DFT results

| Formula | System | Method | Remark | Principal component of A(⁹³Nb) with the smallest absolute value [MHz] | Intermediate-magnitude ⁹³Nb A-tensor eigenvalue [MHz] | ⁹³Nb principal hyperfine coupling constant of largest magnitude [MHz] | Core-polarization contribution to the ⁹³Nb isotropic hyperfine coupling constant [MHz] |
|---|---|---|---|---|---|---|---|
| monoclinic O<sub>2</sub>Zr | Nb<sub>Zr</sub>-Sr<sub>Zr</sub> associate, charge 0, spin 1/2, about C1 symmetry, nucleus: Nb with 7 O at 1.83 to 2.30 Å, part of the defect, 3.92 Å from the atom with the most spin | HSE06 | transition-metal guests' couplings missed their lab check; this charge is never the stable one | 0.21 | -0.46 | -0.49 | 0.02 |